Simulation summary

LuPd2Sn (Fm-3m)
functional: HSE06
calculated energy gap: 0.00 eV
expt.: band gap = 0 eV (BiF3 type, a metal, no gap)

tetragonal cupric oxide (CuO) (P4₂/mmc)
functional: optB88-vdW
calculated energy gap: 0.00 eV